Computed values

r2SCAN gives Ti4Mn3Ru in No. 47 an interband imaginary permittivity ε″ at 3 eV of 21 and an interband imaginary permittivity ε″ at 5 eV of 12. r2SCAN gives LaPtCuSi2 in No. 119 a mean Bader atomic volume of lanthanum of 20.3 Å3, a mean Bader atomic volume of platinum of 22.7 Å3, a mean Bader atomic volume of copper of 13.7 Å3 and a mean Bader atomic volume of silicon of 15.9 Å3. r2SCAN+rVV10 predicts that La4Te3S in No. 166 has an EF-referenced center of mass of the occupied Te 5p partial DOS of -3.95 eV, a 3p-projected electron count per S site in the occupied bands of 4.5 and an EF-referenced center of mass of the occupied S 3p partial DOS of -4.77 eV. r2SCAN predicts that SrEuCd2Pb2 in No. 156 has a formation energy per atom of -0.57 eV atom⁻¹. r2SCAN+rVV10 gives BiInSn2Te4 in No. 119 a formation energy per atom of -0.26 eV atom⁻¹. r2SCAN predicts that Ni5AlSi in No. 123 has an unscreened plasma energy of the conduction electrons of 3.98 eV, a minimum unscreened ħω_p over polarizations of 3.76 eV, a lowest volume plasmon energy Ep of 17.85 eV, a localised surface plasmon Q factor (−ε1/ε2) for 633 nm light of 0.59, a solar-weighted absorptance of an optically thick sample of 36 % and a fraction of daylight transmitted by a 10-nm-thick film of 25 %. r2SCAN gives CsAgRhF6 in No. 149 a formation energy per atom of -1.98 eV atom⁻¹. r2SCAN predicts that Fe4NiGa2 in No. 166 has a volume scaling exponent of the magnetic moment of 0.69 and a hydrostatic bulk modulus of 159 GPa.